Computed values

Task: estimate the HSE06 result for a (001) slab of tetragonal AgScTe2 (space group P-42_1m) (13.7 Å film).
Answer: theoretical E_g 1.53 eV

Q: What does PBEsol give for a thin film exposing the (001) face of Ni4S (about 10 Å thick, with Mn for the outermost Ni)?
A: The theoretical E_g is 0.00 eV.

Q: What does HSE06 give for the (010) surface of Cd3SSeTe (space group Cc) (3.8 Å film)?
A: The theoretical E_g is 2.69 eV.

Task: estimate the HSE06 result for monoclinic BiSnSe3 (space group P2_1/m).
Answer: theoretical E_g 0.00 eV

Q: What does HISS give for the (101) surface of SrNi2Ge2 (space group I4/mmm) (3.8 Å film)?
A: The theoretical E_g is 0.00 eV.
Experiment gives bulk SrNi2Ge2 (ThCr2Si2 type, I4/mmm) a band gap of 0 eV (a metal, no gap).

Q: What does HISS give for the (101) surface of LaRhAsF (space group P4/nmm) (10.9 Å film)?
A: The theoretical E_g is 0.00 eV.

Task: estimate the r²SCAN result for a (11-20) slab of rhombohedral Cu4Pt3 (space group R3m) (4.0 Å film).
Answer: theoretical E_g 0.00 eV

Q: What does r²SCAN give for hexagonal In6AuCuPt4La6 (space group P-62m)?
A: The theoretical E_g is 0.00 eV.

Q: What does vdW-DF3-opt2 give for a (100) slab of monoclinic GaCsSe2 (space group C2/c) (10.5 Å film)?
A: The theoretical E_g is 1.85 eV.

Task: estimate the r²SCAN result for Ta3Nb2Fe (space group Cmmm).
Answer: theoretical E_g 0.00 eV

Task: estimate the SOGGA result for tetragonal CuMn4Ti5 (space group P4/mmm).
Answer: theoretical E_g 0.00 eV

Q: What does HSEsol give for BaS (space group P63/mmc)?
A: The theoretical E_g is 2.73 eV.
Experimentally, BaS (phase not stated) has a band gap of 3.81 eV (2 K, indirect, X-Γ).

Q: What does PBEsol give for hexagonal Sn2MnZr6 (space group P-62m)?
A: The theoretical E_g is 0.00 eV.

Q: What does r²SCAN give for a (010) slab of orthorhombic Ti3Ta2C5 (space group Immm) (4.4 Å film)?
A: The theoretical E_g is 0.00 eV.

Q: What does optB86b-vdW give for a (001) slab of monoclinic RuMgO4 (space group P2/c) (10.1 Å film)?
A: The theoretical E_g is 0.00 eV.

Task: estimate the r²SCAN result for tetragonal Al4AuCuCo4Ir2Mn4 (space group I-42m).
Answer: theoretical E_g 0.00 eV

Q: What does HSE06+D3 give for SrMg2I6 (space group C2/m)?
A: The theoretical E_g is 4.40 eV.

Task: estimate the HSE06 result for a (110) slab of orthorhombic Ga2Pd2PtRh (space group Pmc2_1) (3.6 Å film).
Answer: theoretical E_g 0.00 eV

Q: What does r²SCAN+SOC give for the (110) surface of Nb5Mo (space group P4/mmm) (4.6 Å film)?
A: The theoretical E_g is 0.00 eV.

Q: What does LDA give for orthorhombic Ga3Hf (space group Fmmm)?
A: The theoretical E_g is 0.00 eV.

Q: What does vdW-DF-C09 give for rutile-type tungsten dioxide?
A: The theoretical E_g is 0.00 eV.

Task: estimate the HISS result for the (11-20) surface of Rb4KH5 (space group R-3m) (6.2 Å film).
Answer: theoretical E_g 3.29 eV

Q: What does OFR2 give for the (001) surface of Pd3AuSn (space group C2/c) (4.6 Å film)?
A: The theoretical E_g is 0.00 eV.

Task: estimate the r²SCAN result for a (001) slab of tetragonal CrZrB (space group P4/nmm) (13.4 Å film).
Answer: theoretical E_g 0.00 eV